r2SCAN predicts that La₃RuSi₃ (space group C2/m) has a nearest neighbours (Ru–Si) of 2.37 Å, a nearest neighbours (Si–Si) of 2.47 Å and a nearest neighbours (La–Si) of 2.98 Å.
r2SCAN gives BaAg3In2 (space group Cmcm) a nearest neighbours (Ag–In) of 2.80 Å, a nearest neighbours (Ag–Ag) of 2.81 Å and a nearest neighbours (Ba–Ag) of 3.51 Å.
r2SCAN gives Na₂SiS₃ (space group P2₁/c) a nearest neighbours (Si–S) of 2.08 Å and a nearest neighbours (Na–S) of 2.78 Å.
r2SCAN gives MgHfPt4Zn2 (space group P4/mmm) a nearest neighbours (Mg–Pt) of 2.72 Å, a nearest neighbours (Pt–Zn) of 2.72 Å and a nearest neighbours (Hf–Pt) of 2.75 Å.
r2SCAN gives HoMn₆Sn₆ (space group P6/mmm) a nearest neighbours (Mn–Sn) of 2.77 Å and a nearest neighbours (Ho–Sn) of 3.07 Å.
r2SCAN+rVV10 predicts that Cs₃La₂DyS₆ (space group C2/m) has a nearest neighbours (Dy–S) of 2.78 Å, a nearest neighbours (La–S) of 2.90 Å and a nearest neighbours (Cs–S) of 3.47 Å.
r2SCAN predicts that Ti₂Fe₃Ge₂ (space group R3m) has a nearest neighbours (Fe–Ge) of 2.41 Å and a nearest neighbours (Ti–Fe) of 2.41 Å.
r2SCAN predicts that La3Al2Si4 (space group C2/m) has a nearest neighbours (Si–Si) of 2.39 Å, a nearest neighbours (Al–Si) of 2.44 Å and a nearest neighbours (La–Si) of 3.20 Å.
r2SCAN predicts that Cu₁₅Nb₂V₃S₂₀ (space group P4̄2m) has a nearest neighbours (V–S) of 2.20 Å, a nearest neighbours (Cu–S) of 2.29 Å and a nearest neighbours (Nb–S) of 2.31 Å.
r2SCAN predicts that ZrPdAuAl (space group P6₃mc) has a nearest neighbours (Pd–Al) of 2.60 Å, a nearest neighbours (Au–Al) of 2.66 Å and a nearest neighbours (Zr–Pd) of 2.87 Å.
r2SCAN+U predicts that MnFe(PO4)2 (space group P21/m) has a nearest neighbours (P–O) of 1.51 Å, a nearest neighbours (Mn–O) of 1.85 Å and a nearest neighbours (Fe–O) of 1.94 Å.
r2SCAN+rVV10 predicts that Ba₇PSe₅ (space group Cmcm) has a nearest neighbours (Ba–Se) of 3.15 Å and a nearest neighbours (Ba–P) of 3.16 Å.
r2SCAN gives Na2Al2Si3O10·2H2O (space group Fdd2) a nearest neighbours (H–O) of 0.97 Å, a nearest neighbours (Si–O) of 1.61 Å, a nearest neighbours (Al–O) of 1.74 Å and a nearest neighbours (Na–O) of 2.36 Å.
r2SCAN+rVV10 predicts that CaAu₂SnSe₄ (space group I222) has a nearest neighbours (Au–Se) of 2.43 Å, a nearest neighbours (Sn–Se) of 2.56 Å and a nearest neighbours (Ca–Se) of 2.93 Å.
r2SCAN+rVV10 predicts that Cs₂ZnGeCl₆ (space group Fm3̄m) has a nearest neighbours (Zn–Cl) of 2.47 Å, a nearest neighbours (Ge–Cl) of 2.64 Å and a nearest neighbours (Cs–Cl) of 3.61 Å.
r2SCAN+U predicts that Ba₃FeRu₂O₉ (space group P6₃mc) has a nearest neighbours (Ru–O) of 1.94 Å, a nearest neighbours (Fe–O) of 1.96 Å and a nearest neighbours (Ba–O) of 2.82 Å.
r2SCAN predicts that TiRuPtCu (space group Pmmm) has a nearest neighbours (Pt–Cu) of 2.61 Å and a nearest neighbours (Ti–Ru) of 2.61 Å.
r2SCAN predicts that FePt₄CuGa₂ (space group P4/mmm) has a nearest neighbours (Fe–Pt) of 2.65 Å, a nearest neighbours (Pt–Ga) of 2.65 Å and a nearest neighbours (Pt–Cu) of 2.66 Å.
r2SCAN+rVV10 gives C₁₃H₁₃N₅O (space group P1̄) a nearest neighbours (H–N) of 1.02 Å, a nearest neighbours (C–H) of 1.08 Å, a nearest neighbours (C–N) of 1.32 Å, a nearest neighbours (C–O) of 1.35 Å and a nearest neighbours (C–C) of 1.39 Å.
r2SCAN predicts that MnPd14Te (space group Amm2) has a nearest neighbours (Mn–Pd) of 2.72 Å, a nearest neighbours (Pd–Pd) of 2.72 Å and a nearest neighbours (Pd–Te) of 2.72 Å.
r2SCAN predicts that scandium vanadate (space group C2/m) has a nearest neighbours (V–O) of 1.65 Å and a nearest neighbours (Sc–O) of 2.00 Å.
r2SCAN gives Mg₃Ag₂Au₂ (space group C2/m) a nearest neighbours (Mg–Au) of 2.78 Å and a nearest neighbours (Ag–Ag) of 2.82 Å.
r2SCAN+rVV10 predicts that C10H18CaO5 (space group P-1) has a nearest neighbours (H–O) of 0.97 Å, a nearest neighbours (H–C) of 1.09 Å, a nearest neighbours (C–O) of 1.25 Å and a nearest neighbours (Ca–O) of 2.33 Å.
r2SCAN gives Ni₆Pd₅Pt (space group Immm) a nearest neighbours (Ni–Pt) of 2.60 Å and a nearest neighbours (Ni–Pd) of 2.61 Å.